| crystal | symmetry | case | theory | surface energy [J/m2] |
|---|---|---|---|---|
| palladium selenide Pd5Se2 | C2/c, #15 | (0 0 1)-oriented surface, 10.9-Å-thick slab | DFT (r2SCAN) | 0.79 |